r2SCAN+rVV10 gives HfCl2 (P21/m) an E_coh (SOC) of 4.78 eV atom⁻¹.
r2SCAN+rVV10 gives OsOCl3 (P42/mnm) an E_coh (SOC) of 3.82 eV atom⁻¹.
r²SCAN predicts that WO(P2O7) (Pnma) has an E_coh (SOC) of 5.61 eV atom⁻¹.
r²SCAN predicts that Hf2ON2 (C2/m) has an E_coh (SOC) of 7.29 eV atom⁻¹.
r2SCAN+rVV10 predicts that C7H19Cl2IrOP2 (Pc) has an E_coh (SOC) of 4.05 eV atom⁻¹.